Simulation summary

Ir₂MnTa (space group #47), under 4 GPa pressure; MGGAC (remark: not the ground state); density of states within about 0.4 eV of the Fermi level 0.640 states/eV per atom; largest spin moment on one atom 3.172 μB